1. amorphous InGaZnO4 (cooled at 270 K/ps), O atom (bonded to 1 In, 1 Ga and 1 Zn at 1.82 to 2.10 Å), defect-free, quenched sample 5: DFT (r2SCAN) (remark: such values missed their lab check; a learned potential made the glass) NQCC C_Q for ¹⁷O 5.36 MHz, asymmetry ηQ of the quadrupole coupling tensor 0.07